beta-O2Se (biaxially strained by +1.6% in the (001) plane) was studied in r2SCAN+D3(BJ), where its softest optical mode frequency at q = 0 (negative if unstable) equals 40.79 cm^-1.

NNi3Sn in Pm-3m (biaxially strained by +1.5% in the (111) plane) was studied in HSE06 hybrid DFT, where its softest optical mode frequency at q = 0 (negative if unstable) equals 54.51 cm^-1.